Computed values

With PBEsol, we obtain for MnFeCoNi5 in Pmm2 a total magnetic moment per atom of 1.29 Bohr magnetons per atom.
Calculations on SrCo2O3 in Cmmm (+1.6% biaxial strain in the (010) plane, other dimensions held) with PBE yield a total magnetic moment per atom of 0.57 Bohr magnetons per atom.
With r2SCAN, we obtain for Nd2NiO4 in Fmmm (at 5 GPa) a total magnetic moment per atom of 0.00 Bohr magnetons per atom.
Calculations on HfRuCoNi in F-43m (on the lattice of TiRuCoNi) with PBEsol yield a total magnetic moment per atom of 0.64 Bohr magnetons per atom.
With PBE, we obtain for MnCoPtNi in Pmmm (+3% biaxial strain in the (001) plane) a total magnetic moment per atom of 1.52 Bohr magnetons per atom.
With HSE03, we obtain for a two-dimensional structure of TaVMo2Se8 a total magnetic moment per atom of 0.17 Bohr magnetons per atom.
Calculations on Ni4Pb2O9F2 in C2/m with r2SCAN yield a total magnetic moment per atom of 0.34 Bohr magnetons per atom.
With r2SCAN, we obtain for Sr2TiRuO6 in I4/m (+3% uniaxial strain along [001], other dimensions held) a total magnetic moment per atom of 0.20 Bohr magnetons per atom.
Calculations on Mn2AgZn in P4/mmm with PBE yield a total magnetic moment per atom of 0.00 Bohr magnetons per atom.
With PBE+U, we obtain for LiMnGeO4 in P21/m a total magnetic moment per atom of 0.00 Bohr magnetons per atom.
With PBE, we obtain for Cr3CAs in Cmcm a total magnetic moment per atom of 0.00 Bohr magnetons per atom.
Calculations on CaCoNiAs2 in I-4m2 (-1% biaxial strain in the (110) plane) with LDA yield a total magnetic moment per atom of 0.09 Bohr magnetons per atom.
With LDA, we obtain for IrCo2NiAl4 in Pmm2 a total magnetic moment per atom of 0.00 Bohr magnetons per atom.
Calculations on MnBi2Te4 in R-3m (-3% uniaxial strain along [11-20]) with PBE+D3(BJ) yield a total magnetic moment per atom of 0.71 Bohr magnetons per atom.
Calculations on Sr3NiV2O9 in P-3m1 with r2SCAN yield a total magnetic moment per atom of 0.13 Bohr magnetons per atom.
Calculations on SrEu3O4 in Pm-3m (on the lattice of BaEu3O4) with PBEsol+U yield a total magnetic moment per atom of 2.62 Bohr magnetons per atom.
Calculations on Li4Ru3NiO8 in R-3m with r2SCAN yield a total magnetic moment per atom of 0.38 Bohr magnetons per atom.
With RPBE, we obtain for β-NiMn a total magnetic moment per atom of 2.24 Bohr magnetons per atom.
With optB88-vdW, we obtain for FeMn3Te4 in C2/m a total magnetic moment per atom of 0.13 Bohr magnetons per atom.
With LDA, we obtain for MnCoNi2 in Pmmm (+1.5% uniaxial strain along [010]) a total magnetic moment per atom of 1.35 Bohr magnetons per atom.
Calculations on MnPd2Ge in Fm-3m (on the lattice of MnCo2Ge) with PBEsol yield a total magnetic moment per atom of 0.87 Bohr magnetons per atom. Experimentally, unstrained MnPd2Ge (L2_1, Fm-3m) has a saturation moment per atom of 0.8 μB (additional phase present).
With PBE, we obtain for LaNdBi2 in R-3m (+3% biaxial strain in the (0001) plane) a total magnetic moment per atom of 0.80 Bohr magnetons per atom.
Calculations on MnFe2Pt2Co7 in Pmm2 (+4.5% shear strain between [100] and [010]) with PBE yield a total magnetic moment per atom of 1.75 Bohr magnetons per atom.
With LDA (VWN), we obtain for MnBi2P2I2 in R-3m a total magnetic moment per atom of 0.69 Bohr magnetons per atom.